an InGa3N3As(010) slab in Cm (5.2 Å thick film) was studied in optB88-vdW, where its VBM depth below vacuum equals 5.50 eV. A Bi_Se center (site 2 of 3) in HfPt2S3Se3 in P3m1 (site fraction 1/12) was studied in r2SCAN+D3(BJ), where its ΔE_sub equals 2.78 eV. A Zr_Ba center in BaTa4O6 in P4/mmm (site fraction 1/4) was studied in vdW-DF2 (remark: doubtful: it includes the strain energy of another functional's geometry), where its ΔE_sub equals 4.59 eV. The (100) surface of Ge2C in I-4m2 (3.5 Å film) was studied in HSE06, where its work function Φ equals 4.65 eV. Within SevenNet-l3i5 (machine-learned potential), an Au_Zn center in Ag2ZnSiO4 in Pc (site fraction 1/4) is found to have a ΔE_sub of 3.85 eV. A two-dimensional crystal of FeC6Sn2N6 in P-3 (2L) was studied in HSE06+D3 (remark: doubtful: the cell isn't fully relaxed), where its cleavage energy equals 0.21 J/m2. Within PBEsol+DMFT, the (11-20) surface of Cr2GaC in R3m (4.2 Å film) is found to have a long-time d-shell moment in the paramagnet (maximum over sites) of 1.749 μB and a maximum equal-time d-shell moment of 2.529 μB. A V_Ti⁰ center (next to 6 Al, 2 Cu and 4 Ti) in Ti6CuAl5 in Cmmm (36-atom supercell, elemental reference states) was studied in PET-OMat-S (machine-learned potential), where its defect formation energy equals 1.99 eV. Within vdW-DF, a LuFeNO(110) slab in P4/mmm (9.2 Å thick film) is found to have a net magnetization of 0.98 μ_B/atom. The (100) surface of Nb6NiCu in I4/mmm (9.3 Å film) was studied in PBEsol, where its specific surface energy equals 2.31 J/m2. TaCoAl2 in P4/mmm was studied in LDA (remark: doubtful: it includes the strain energy of another functional's geometry), where its E_form equals -0.46 eV per atom. Within HSE06, a neutral Pd vacancy (site 3 of 4) in Pd9Cu2Bi in P4/mmm (24-atom cell) is found to have an electronic DOS in a window of about ±0.4 eV centered on the Fermi energy of 0.556 states/eV per atom. A neutral Se interstitial in Pb4SSe3 in Pmm2 (32-atom cell) was studied in HSE06, where its theoretical widest DOS gap near the Fermi level EF equals 0.628 eV and its theoretical gap between the highest occupied and lowest unoccupied levels equals 0.628 eV. Within MACE-MPA-0+D3(BJ) (machine-learned potential), O substituting for N (next to 2 Al and 2 Ga) in InGaAl2N4 in Amm2 (1 in 32) is found to have a ΔE_sub of -2.49 eV. Within HSE06, a neutral Al vacancy (site 1 of 3) in In2Ga3Al3P8 in Pm (32-atom cell, from the pure elements) (remark: doubtful: it includes the strain energy of another functional's geometry) is found to have a defect formation energy of 5.73 eV. spinel Sn3N4 in Fd-3m was studied in r2SCAN, where its volume per atom equals 13.2 Å^3/atom.